Calculated properties

When amorphous Ni₅₅W₄₅ with one added Zr atom (initial guess: largest voids, structure relaxed, mean across sites) is calculated with r²SCAN (remark: a learned potential made the glass), the Bader partial charge of zirconium at rest, not at the saddle point is 1.51 e, the QTAIM atomic volume of Zr at the equilibrium position is 12.3 Å³, the Zr magmom, relaxed site is 0 μ_B and the distance from Zr to its nearest neighbor at rest is 2.52 Å.
We ran r²SCAN on r²SCAN+rVV10 geometries on a Zr atom (in C9H17N2Zr; bonded to 2 N and 5 C, and to 2 N and Al of the surface) of reacted ZrCp(NMe2)3 (split into C9H17N2Zr (on Al and N) and C2H6N (on Al)) on bare AlN(10-10) (coverage 0.59 per nm²) (remark: other products may be lower; less sure, as electrons probably drifted into a level that the hole pulls down) and found that its Bader charge of Zr with the core hole (hole charge included) is 2.12 e and its Bader electron gain ΔN of the adsorbate in response to core ionization (overestimates the transferred charge) is 0.55.
We ran r²SCAN+rVV10 on one Zr atom on free-standing monolayer h-BN with a Stone-Wales defect (where it lands from below) (remark: the atom heals the defect) and found that its Zr Bader charge is 0.92 e, its atomic moment of zirconium by Hirshfeld analysis is 1.70 μ_B, its total spin moment M_tot is 2 μ_B, its shortest Zr-N distance is 2.31 Å and its shortest Zr-B distance is 2.32 Å.
When a Zr atom (in C9H17N2Zr; bonded to 2 N and 5 C, and to 2 Si and Ti of the surface) of reacted ZrCp(NMe2)3 (split into C9H17N2Zr (on Si and Ti) and C2H6N (on Ti)) on clean C54 TiSi₂(001) surface (0.64 nm⁻² coverage) is calculated with r²SCAN on r²SCAN+rVV10 geometries (remark: the thin slab distorts; the surface is metastable, as it has a lower form; other products may be lower), the initial-state Bader charge of Zr (no core hole) is 2.01 e, the Bader charge of Zr with the core hole (hole charge included) is 1.64 e and the Bader electron gain ΔN of the adsorbate in response to core ionization (overestimates the transferred charge) is 1.12.
When Ta on Hf's site next to a vacancy of O in HfZrO4 (space group Pc) (polar orthorhombic phase, Hf and Zr in alternate (001) planes, charge +3, on the O site with 2 Hf at 2.13 to 2.25 Å and 2 Zr at 2.13 to 2.26 Å, atom: Zr with 6 O at 2.02 to 2.24 Å, 2.3 Å from the defect) is calculated with r²SCAN, the ground-state partial charge on zirconium from Bader analysis is 2.63 e and the change in Zr Bader charge relative to the perfect crystal is -0.04 e.
We ran r²SCAN on r²SCAN+rVV10 geometries on a surface Zr atom (bonded to 6 O and H, and to C of the adsorbate; 1.5 Å below the adsorbate-free surface's top heavy atom) beside intact adsorbed Zr(NEtMe)4 on bare m-ZrO₂(-111) surface (0.75 nm⁻² coverage) and found that its initial-state Bader charge of Zr (no core hole) is 2.61 e.
We ran r²SCAN on La on Zr's site next to P on Si's site in ZrSiO4 (space group I41/amd) (charge 0) and found that its net atomic charge from Bader analysis for one Zr atom 4.5 Å from the center of the defect is 2.75 e, its O Bader charge (mean of 2 atoms, 4.5 Å from defect centre) is -1.48 e and its net atomic charge from Bader analysis for one Si atom 4.6 Å from the center of the defect is 3.19 e.
We ran r²SCAN+rVV10 on Zr (single atom) / free-standing pristine 1L 1T-HfSe₂ (at its final position after adsorption) and found that its Zr Bader charge is 1.32 e, its atomic moment of zirconium by Hirshfeld analysis is 0.59 μ_B, its total spin moment M_tot is 2 μ_B, its shortest Zr-Se distance is 2.53 Å and its shortest Zr-Hf distance is 3.25 Å.
When a pair made of a scandium vacancy defect and a substitutional zirconium impurity at the scandium site (VSc–ZrSc) in cubic Sc₂O₃ (charge -2, on the Sc site with 6 O at 2.12 Å and the Sc site with 6 O at 2.08 to 2.16 Å, atom: Zr with 6 O at 1.98 to 2.21 Å, part of the defect) is calculated with r²SCAN, the ground-state partial charge on zirconium from Bader analysis is 2.59 e.
We ran r²SCAN on a Zr atom (bonded to 6 O at 2.07 to 2.19 Å and 1 F at 2.10 Å; bonded to the added F; 2.9 Å into the orthorhombic Hf0.5Zr0.5O2 from the electrode's outer plane that the polarization points towards) at interstitial F (2.5 Å into the orthorhombic Hf0.5Zr0.5O2 from the electrode's outer plane that the polarization points towards) in a stack of W(001)/orthorhombic Hf₀.₅Zr₀.₅O₂/W(001) stack with 6.0 extra O atoms per nm² (remark: one small model of the interface; the stack has a lower, rebuilt form; includes a wider rearrangement of the stack) and found that its ground-state atoms-in-molecules (AIM) charge on Zr is 2.69 e and its increase in electron population on the core-hole atom from states within about 1 eV of the Fermi energy is 0.68.
We ran r²SCAN on Zr on Hf's site next to interstitial Cu in monoclinic HfO2 (space group P21/c) (charge +3, atom: Zr with 7 O at 2.04 to 2.32 Å, part of the defect) and found that its ground-state partial charge on zirconium from Bader analysis is 2.69 e.